HfTe3 in P21/m, (001) surface
functional: r²SCAN+rVV10
work function Φ: 5.04 eV

L12 Cu3Al in Pm-3m, (111) surface
functional: r2SCAN
work function Φ: 4.86 eV

Sc3B3N in P-3m1, trigonal, (0001) surface
functional: r2SCAN
work function Φ: 4.59 eV

Nb2MgSi2 in P4/mbm, tetragonal, (100) surface
functional: r2SCAN
work function Φ: 3.93 eV

GeSi8As7 in P2/m, monoclinic, (101) surface
functional: r2SCAN
work function Φ: 5.10 eV

AgZr3 in Pm-3m, cubic, (310) surface
functional: r²SCAN+rVV10
work function Φ: 3.64 eV

Be2Li5Si2 in P-3m1, trigonal, (0001) surface
functional: r2SCAN
work function Φ: 2.14 eV

YGe2Si in Cmcm, orthorhombic, (021) surface
functional: r²SCAN+rVV10
work function Φ: 4.61 eV

Sn2ThN in P4/nmm, tetragonal, (001) surface
functional: r²SCAN+rVV10
work function Φ: 4.53 eV

Al3Co2Mn5V2 in P-3m1, trigonal, (11-20) surface
functional: r2SCAN
work function Φ: 4.62 eV

AlPtNb6 in Pm-3, cubic, (321) surface
functional: r2SCAN
work function Φ: 3.83 eV

Nd2SbO in P4/nmm, tetragonal, (110) surface
functional: r2SCAN
work function Φ: 2.33 eV

Mn3CuN4 in I4/mmm, tetragonal, (100) surface
functional: r2SCAN
work function Φ: 4.08 eV

Bi2Sb2Te in R-3m, rhombohedral, (01-15) surface
functional: r²SCAN+rVV10
work function Φ: 4.25 eV

Ru2InGa4Al in Pnnm, (111) surface
functional: r2SCAN
work function Φ: 4.26 eV

Ba3Bi4O12 in Im-3m, (211) surface
functional: r2SCAN
work function Φ: 4.64 eV

Y5GeS4 in I4/m, tetragonal, (130) surface
functional: PBEsol
work function Φ: 2.83 eV

Ga2Li in P6_222, hexagonal, (0001) surface
functional: r2SCAN
work function Φ: 3.72 eV

Nb12SnGe3 in Fm-3, (312) surface
functional: r2SCAN
work function Φ: 3.85 eV

Pt2CaSi2 in I4/mmm, tetragonal, (102) surface
functional: r2SCAN
work function Φ: 3.65 eV

Cu2YSi2 in I4/mmm, tetragonal, (102) surface
functional: r2SCAN
work function Φ: 3.62 eV

CuTi3 in Pm-3n, cubic, (210) surface
functional: PBEsol
work function Φ: 3.92 eV

Zn2RbSb2 in I4/mmm, tetragonal, (105) surface
functional: r2SCAN
work function Φ: 3.71 eV

La3Ag in R-3c, (0001) surface
functional: r²SCAN+rVV10
work function Φ: 3.10 eV